First-principles data

compound	theory	remark	minimum Pd distance at the step's foot [Å]	Bader charge at the foot of the step [e]	magnitude of the Hirshfeld-partitioned spin moment at the step foot [μ_B]
single hafnium adatom at an A-type step, with its square microfacet, on Pd(111)	PBEsol	the adatom is metastable, as it's lower once it enters or rearranges the surface	2.48	1.52	0.00